DFT results

Q: What does rev-vdW-DF2 give for CH2CH on the (111) surface of iridium precovered with 3.9 CH3C species per nm² (1.03 nm² of surface per periodic cell) (remark: this method missed its lab check on clean surfaces; an adsorbed state may be short-lived)?
A: The change in adsorbate binding energy from the clean surface (positive = weakened, negative = strengthened) is 0.24 eV.

Q: What does rev-vdW-DF2 give for NH2 adsorbed on Ru(0001) precovered with 1.3 dmpd per nm² (1.59 nm² cell, dmpd: 2,4-dimethylpentadienyl) (remark: this method missed its lab check on clean surfaces; the clean surface's cell may differ in width)?
A: The change in adsorbate binding energy from the clean surface (positive = weakened, negative = strengthened) is 0.12 eV.

Task: estimate the rev-vdW-DF2 result for adsorbed MoOF4 on Mo(110) with preadsorbed O at 8.0 atoms/nm² (1.12 nm² of surface per periodic cell) (remark: this method missed its lab check on clean surfaces; the layer rearranges into a higher form than its reference, and a lower one may exist; it may split as it lands).
Answer: change in adsorbate binding energy from the clean surface (positive = weakened, negative = strengthened) 1.30 eV

Task: estimate the rev-vdW-DF2 result for CH3(ads) on Rh(111) with an initial acetylacetonate coverage of 1.9 per nm² (1.57 nm² cell, acac: acetylacetonate) (remark: this method missed its lab check on clean surfaces; the clean surface's cell may differ in width).
Answer: change in adsorbate binding energy from the clean surface (positive = weakened, negative = strengthened) 0.03 eV

Q: What does optB88-vdW//rev-vdW-DF2 give for Ni(cyclo[CCHCHCHCH])(CH2CHCH2) adsorbed on Al/Ni-terminated NiAl(110) precovered with 0.6 Ni(Cp) per nm² (1.64 nm² of surface per periodic cell) (remark: the same calculation in rev-vdW-DF2 missed its lab check on clean surfaces; the clean surface's cell may differ in width)?
A: The change in adsorbate binding energy from the clean surface (positive = weakened, negative = strengthened) is -0.03 eV.

Task: estimate the optB88-vdW//rev-vdW-DF2 result for AlI3 adsorbed on Al-terminated θ-CuAl2(001) precovered with 3.8 (Cp) per nm² (1.83 nm² of surface per periodic cell) (remark: the same calculation in rev-vdW-DF2 missed its lab check on clean surfaces; the surface itself rearranges; an adsorbed state may be short-lived; the search may have missed a lower arrangement of the layer; the clean surface's cell may differ in width; it binds differently on the clean surface).
Answer: change in adsorbate binding energy from the clean surface (positive = weakened, negative = strengthened) 0.72 eV

Task: estimate the RPBE//rev-vdW-DF2 result for the MoO2Br2 adsorbate on a tetragonal MoSi2(112) slab with Si termination and a pre-existing O adlayer of 12.1 atoms nm⁻² (1.24 nm² of surface per periodic cell) (remark: the same calculation in rev-vdW-DF2 missed its lab check on clean surfaces; the surface itself rearranges; the layer rearranges into a higher form than its reference, and a lower one may exist; it may split as it lands; an adsorbed state may be short-lived; the layer has a lower arrangement that the search missed; may include a further rebuilding of the surface; it binds differently on the clean surface).
Answer: change in adsorbate binding energy from the clean surface (positive = weakened, negative = strengthened) 0.77 eV